Calculated properties

PET-OMat-S (machine-learned potential) gives AlIn₄Sb₅ [I4̄] a formation energy of -0.1 eV per atom. DFT-PBE predicts that a (100) slab of rutile vanadium dioxide [P4₂/mnm] (6.9 Å thick film) has a work function of 5.7 eV. As measured, VO2 (P21/c) has a work function of 4.81 eV. r2SCAN+D3(BJ) predicts that a neutral Te vacancy (site 1 of 5) in Bi2Sb2STe5 [Cm] (30-atom cell) has a calculated widest gap near the Fermi level of 0.305 eV and a calculated gap between filled and empty levels of 0.305 eV. DFT-PBE predicts that the (001) surface of Ag2CO3 [P21/m] (4.9 Å film) has an ionization energy of 5.8 eV.